Computed values

| Crystal | Symmetry | System | Theory | Remark | Result | expt. |
|---|---|---|---|---|---|---|
| In3GaP2As2 | Pm | neutral native P interstitial (P_i), 32 atoms/cell | PBE | doubtful: the moment doesn't fit the electron count, so bands are partly filled on this k-mesh | net spin magnetisation per cell 0.833 Bohr magnetons; maximum spin magnetic moment on a single atom 0.314 Bohr magnetons | - |
| Li2AgF4 | C2/c | - | PBEsol | doubtful: the average over energy may be far from the value at the Fermi level itself, and can even change the other way | density of electronic states g(E) within roughly 0.4 eV on either side of the Fermi level 0.378 states/eV per atom | - |
| Sc2InAl3N6 | Amm2 | neutral N-site vacancy (VN) (site 5 of 6), 24-atom cell, chemical potentials of the pure elements | PBE | - | defect formation energy 2.52 eV | - |
| aluminium tribromide | C2/m | nanosheet, 1L | r2SCAN+rVV10 | - | cleavage energy E_cl 0.20 J m-2 | - |
| LiNiO6I | P312 | - | vdW-DF2 | doubtful: it includes the strain energy of another functional's geometry | E_form -0.62 eV atom⁻¹ | - |
| In3AlB2P3Sb3 | P31m | - | PBEsol | - | mean atomic volume 23.2 Å^3/atom | - |
| CoHf | - | (110) slab, ~9 Å thick | PBE | - | electron work function 3.92 eV | - |
| L12-ordered Au3Ag | - | - | r2SCAN | - | mean atomic volume 17.4 Å^3/atom | - |
| In2Ga2PAs3 | R3m | Ge replacing As (GeAs) (next to 1 Ga and 3 In), x_Ge = 16.7% | HSE06 | doubtful | net spin magnetisation per cell 0.000 Bohr magnetons; maximum spin magnetic moment on a single atom 0.000 Bohr magnetons | - |
| Cu2WP2Cl2 | Fmm2 | nanosheet, layer count 2 | PBE+D3(BJ) | doubtful | E_vac − E_CBM 3.80 eV | - |
| LaScNb2O8 | I-4 | - | PBEsol | - | mean atomic volume 12.2 Å^3/atom | - |
| Mg3SSeTe | Imm2 | (100) surface plane, 10.7 Å thick film | PBE+D3(BJ) | - | E_vac − E_CBM 3.19 eV | - |
| SrCd2PSb | P3m1 | (11-20) surface plane, 9.0 Å thick film | PBEsol | - | E_vac − E_CBM 3.56 eV | - |
| Rh | Fm-3m | (110) surface, 5.3 Å film | LDA | - | calculated band gap 0.00 eV | bulk Rh (Fm-3m): band gap 0 eV (a metal, no gap) |
| WAu7 | Im-3m | - | PBE | - | crystal density 18.36 g/cm3; mean NN distance 2.842 Å; a 6.563 Å; mean interatomic distance between tungsten and its 8 nearest neighbouring atoms 2.842 Å; mean interatomic distance between gold and its 8 nearest neighbouring atoms 2.842 Å | - |
| HfSnO4 | Cmmm | (010) surface plane, 13.6 Å thick film | PBE | - | calculated minimum vertical band gap 1.754 eV | - |
| ordered ZnSe0.2Te0.8 | R3m | - | PET-MAD-S 1.6 (machine-learned potential) | - | G_VRH 24.85 GPa; VRH-averaged elastic modulus E 63.74 GPa; elastic modulus C11 86.75 GPa; elastic modulus C12 31.53 GPa; elastic modulus C13 27.42 GPa; elastic modulus C33 93.87 GPa | - |
| ordered BaI1.25Cl0.75 | Pm | - | PET-OMAD-S (machine-learned potential) | - | elastic Debye temperature θ_D 143.8 K | - |
| Y2AlSnSi2 | C2/m | - | PBEsol | - | calculated band gap 0.00 eV | - |
| ordered GeS0.5Te0.5 | Pm | neutral Ge antisite on the Te site (GeTe), 32-atom cell, chemical potentials of the pure elements | PBE | doubtful: it includes the strain energy of another functional's geometry | defect formation energy 0.81 eV | - |
| iron trigallide | P4_2/mnm | (001) surface plane, 9.7 Å thick film | PBEsol | doubtful | electron work function 4.53 eV | - |
| Be2Al3GaO8 | Pm | - | PBE | - | longitudinal wave speed c_L in a polycrystal 8.518 km s⁻¹; shear sound speed (polycrystalline) 4.353 km s⁻¹; elastic Debye temperature θ_D 656.0 K | - |
| Bi2InSbTe6 | Cm | nanosheet, 1L | HSE06 | - | calculated band gap 0.99 eV | - |
| TaNb3AsP3 | Pmm2 | neutral Nb-site vacancy (VNb) (next to 4 As and 2 P), 32 atoms/cell | r2SCAN+SOC | - | density of electronic states g(E) within roughly 0.4 eV on either side of the Fermi level 0.387 states/eV per atom | - |
| magnesium silver antimonide | F-43m | (110) surface plane, 6.9 Å thick film | r2SCAN | - | electron work function 4.34 eV | - |
| CuPt-ordered InAs0.5Sb0.5 | R3m | (11-20) surface plane, 4.5 Å thick film | r2SCAN+D3(BJ) | - | E_vac − E_CBM 3.61 eV | - |
| MgCuZn | Imma | Cd replacing Mg (CdMg), x_Cd = 25% | r2SCAN | - | density of electronic states g(E) within roughly 0.4 eV on either side of the Fermi level 0.216 states/eV per atom | - |
| vacancy-ordered double perovskite rubidium hexachlorotitanate(IV) | Fm-3m | (111) surface plane, 11.4 Å thick film | PBEsol | - | surface energy σ 0.07 J m-2 | - |
| Cd2Hg2SeTe3 | R3m | Sb replacing Hg (SbHg) (next to 4 Te), sublattice concentration 1/8 | r2SCAN+D4 | - | calculated gap between the highest occupied and lowest unoccupied levels 0.000 eV | - |
| PdZnAl4 | I222 | Mg replacing Zn (MgZn), 1-in-4 doping, with -1.2% equibiaxial strain parallel to (100) | PET-OMAD-S (machine-learned potential) | - | ΔE_sub 0.82 eV | - |
| Li2AgCd | - | (110) slab, ~9 Å thick | PBEsol | - | a 4.568 Å; unit cell dimension b 6.460 Å; mean NN distance 2.742 Å; z_max − z_min of the atomic positions 7.146 Å | - |
| Li3Cd | Fm-3m | - | PBEsol+D3 | doubtful: it includes the strain energy of another functional's geometry | E_form -0.19 eV atom⁻¹ | - |